With r2SCAN+rVV10, we obtain for isolated Fe atom on substrate-free 1H-MoTe₂ single layer with a through-thickness Te divacancy, one Te atom missing from each face at the same lateral site (at the saddle point for penetration through the sheet) an out-of-plane distance from the centre plane of the sheet of 1.43 Å, a Bader partial charge of iron of 0.25 e, a Hirshfeld spin population of Fe, N↑ − N↓ of 2.87 Bohr magnetons, a net spin moment of 2 Bohr magnetons, a nearest-neighbour Fe–Mo distance of 2.43 Å and a nearest-neighbour Fe–Te distance of 2.60 Å.